First-principles data

Task: estimate the PBE+D3(BJ) result for zirconium diselenide in P-3m1.
Answer: GH 26.57 GPa, VRH Young's modulus 63.75 GPa, elastic tensor component C11 110.7 GPa, elastic tensor component C12 22.03 GPa, elastic tensor component C13 8.61 GPa and elastic tensor component C33 48.26 GPa

Task: estimate the LAK result for InGa5N6 in P3m1 (+3% biaxial strain in the (0001) plane).
Answer: calculated band gap 1.49 eV